{"compound": "ferroelectric orthorhombic HfO2", "system": "substitutional carbon impurity at the oxygen site (CO), O sublattice position coordinated by 4 Hf atoms, mean separation 2.18 Å, total spin magnetization 0 μB (charge state +4), 1 μB (charge state +3), metastable state of the +4 defect", "method": "DFT-HSE06", "remark": "it has rearranged away from the named sites; such values missed their lab check", "0 K emission peak width (FWHM) for capture of a CBM electron by the +4 charge state [eV]": 0.53, "0 K emission peak width (FWHM) for capture of a VBM hole by the +3 charge state [eV]": 0.56}
{"compound": "Ag at the Mo/TiN coincidence phase boundary, (110) plane of Mo against the N-terminated (111) plane of TiN", "system": "A = 0.98 nm² per solute, coincidence lattice of 14:13 surface meshes, azimuthal rotation 0.8°, TiN strained by 0.2% and -2.7%", "method": "RPBE", "remark": "the same calculation in r2SCAN missed its lab check; an idealized interface, with no sites tried inside the TiN; the fracture surfaces are metastable", "Rice-Wang ΔW_sep per solute, solute retained on the cleaved TiN surface (< 0 embrittling) [eV]": -1.24}
{"compound": "reaction MoO2Cl2* → MoO2Cl* + Cl* on Si-terminated tetragonal MoSi2(112) precovered with 6.5 CH3 per nm²", "system": "surface cell area 1.24 nm²", "method": "harmonic transition-state theory on RPBE//rev-vdW-DF2", "remark": "the layer has a lower arrangement that the search missed; the surface itself rearranges; the layer rearranges into a higher form than its reference, and a lower one may exist; may include a further rebuilding of the surface; may be too fast, as any rise to the separated fragments isn't counted", "decadic logarithm of the reactive sticking coefficient at 300 °C in the absence of blocking by the layer": -8.0}
{"compound": "reaction HCl* → Cl* + H* on Ru/Si-terminated CsCl-type RuSi(110) precovered with 8.2 Cl per nm²", "system": "surface cell area 0.97 nm²", "method": "r2SCAN+rVV10//rev-vdW-DF2", "remark": "the same calculation in rev-vdW-DF2 missed its lab check on clean surfaces' barriers; the layer has a lower arrangement that the search missed; the surface itself rearranges; the layer rearranges into a higher form than its reference, and a lower one may exist; the search may have missed a lower arrangement of the layer", "saddle-point energy with respect to the gaseous reactant [eV]": 0.45}
{"compound": "wurtzite GaN", "space_group": "P6_3mc", "system": "magnesium–manganese complex (MgGa–MnGa), charge -1, spin 2, about Cs symmetry, nucleus: Ga with 4 N at 1.95 to 1.96 Å, 3.17 Å from the atom with the most spin, mean of 2 alike", "method": "r2SCAN on HSE06 geometries", "e²qQ/h for ⁶⁹Ga [MHz]": 2.55, "net spin within the atom's Voronoi cell [electrons]": 0.004}
{"compound": "a Ge vacancy near the interface of HfO2 on Ge(001)", "system": "3.2 Å into the Ge from interface 1, the upper (001) face of Ge against HfO2, at a site bonded to 4 Ge, Fermi level at the VBM of Ge, against Ge", "method": "DFT-HSE06", "remark": "one site in one model; includes a wider rearrangement of the stack; not checked against measurements", "formation energy (q = 0) [eV]": 1.38}
{"compound": "NiSi2", "space_group": "Fm-3m", "system": "fluorite-type structure, in tension along [110], other stresses relaxed", "method": "DFT-r2SCAN", "remark": "past the first instability in r2SCAN", "Cauchy stress at 17.5% tensile strain [GPa]": 21.0, "Cauchy stress at 20% tensile strain [GPa]": 22.5, "Cauchy stress at 22.5% tensile strain [GPa]": 23.2, "Cauchy stress at 25% tensile strain [GPa]": 22.8, "Cauchy stress at 27.5% tensile strain [GPa]": 19.2}
{"compound": "SiH2CH3 adsorbed on Si-terminated CoSi2(111) precovered with 0.7 iPr-dad per nm²", "system": "1.49 nm² cell, iPr-dad: 1,4-diisopropyl-1,4-diazabutadiene", "method": "RPBE//rev-vdW-DF2", "remark": "the same calculation in rev-vdW-DF2 missed its lab check on clean surfaces; the clean surface's cell may differ in width", "change in adsorbate binding energy from the clean surface (positive = weakened, negative = strengthened) [eV]": 0.05}
{"compound": "Si–O bond cleavage in SiF3-OSiH3 (a cluster model of SiO2) by HF2⁻ in aqueous solution", "system": "1 M etchant, 4 more waters treated explicitly, associative channel", "method": "PBE0-D3(BJ)/SMD//B3LYP-D4", "remark": "this method missed its lab check", "Gibbs free energy barrier at 25 °C (largest rise from the reactants or any preceding minimum, including off-path minima) [kJ/mol]": 31.2, "log10 of the per-bond transition state theory rate in s⁻¹ at 25 °C in 1 M etchant": 7.3}
{"compound": "thermal ALD of PtSi on Si-terminated PtSi(011) (axes b < a < c) from Pt(MeCp)(CH3)3, then SiH4", "system": "doses: 10 Pa for 2 s then 100 Pa for 10 s, with 5 s purges", "method": "a mean-field microkinetic model on optB88-vdW//rev-vdW-DF2 (worse than guessing on published processes)", "remark": "this model missed its lab check; growth from the precursor alone may be false; the model has no sink for the precursor's carbon, so any that stays limits growth; saturation is unsure, as dense layers rebuild the surface; no growth of PtSi; that may be false, as this functional puts deposition too far uphill", "net Pt deposition per ALD cycle at 100 °C [atoms/nm²]": 0.00, "net Si deposition per ALD cycle at 100 °C [atoms/nm²]": 0.00, "net Pt deposition per ALD cycle at 200 °C [atoms/nm²]": 0.00, "net Si deposition per ALD cycle at 200 °C [atoms/nm²]": 0.00}
{"compound": "amorphous In-Ga oxide (In:Ga = 3:1)", "system": "O atom (bonded to 1 In and 3 Ga; 3.38 Å from the defect) at an O vacancy (charge +2; the missing O was bonded to 3 In and 1 Ga; nearest metals In at 2.0 Å, In at 2.0 Å, Ga at 2.2 Å, In at 2.6 Å and Ga at 3.7 Å)", "method": "DFT-r2SCAN", "remark": "such values missed their lab check; a learned potential made the glass", "¹⁷O quadrupolar coupling constant C_Q [MHz]": 2.93, "electric field gradient asymmetry parameter": 0.23}
{"compound": "Pd2Si", "space_group": "P-62m", "system": "Al migration by the vacancy mechanism, on Pd's site, paired with a vacancy of Pd, rich limits set by the pure elements or spontaneous vacancies, ignoring other compounds", "method": "PBEsol on r2SCAN geometries", "remark": "the same calculation in r2SCAN missed its lab check; diffusion in real samples may be far faster", "activation energy of diffusion with equilibrium vacancies, Pd-rich [eV]": 2.84, "activation energy of diffusion with equilibrium vacancies, Si-rich [eV]": 1.69}
{"compound": "a single Nb adatom at an A step (with a square microfacet) of Re(0001)", "method": "transition-state theory on PBEsol with r2SCAN+rVV10's prefactor", "remark": "the same calculation in r2SCAN+rVV10 missed its lab check on barriers", "per-path rate constant for adatom hopping on the terrace at 25 °C [s⁻¹]": 7e+06, "per-path rate constant for adatom hopping on the terrace at 100 °C [s⁻¹]": 9.2e+07, "per-path rate constant for adatom hopping on the terrace at 250 °C [s⁻¹]": 1.7e+09, "per-path rate constant for adatom hopping on the terrace at 400 °C [s⁻¹]": 8.7e+09}
{"compound": "VN", "space_group": "P-6m2", "system": "Ni migration by the interstitial mechanism", "method": "DFT-r2SCAN", "remark": "not checked against measurements", "migration barrier Em (∥ [001]) [eV]": 2.88, "migration barrier in all three dimensions [eV]": 3.04, "dissolution energy of Ni at the rate-limiting saddle point (reference: bulk nickel) [eV]": 10.32}
{"compound": "gas-phase dissociative ionization e⁻ + LaH(OEt)2 → LaH(OEt) + OEt⁺ (rearranged) + 2 e⁻", "method": "CCSD(T)//ωB97X-D3(BJ)", "remark": "not checked against measurements", "minimum energy thermochemically required for the reaction at 0 K [eV]": 11.18}
{"compound": "polar orthorhombic (Pca21) Hf0.5Zr0.5O2 with Al on 12.5% of the cation sites and Mo on 6.25% of the cation sites", "system": "σ = 0, Hf13Zr13Al4Mo2O64 SQS (one configuration), lowest path found for P reversal of 32 f.u., no constraint on the path", "method": "HSE06 on r2SCAN+rVV10 geometries", "remark": "the saddle is unconfirmed", "calculated energy gap (at the transition state) [eV]": 3.19}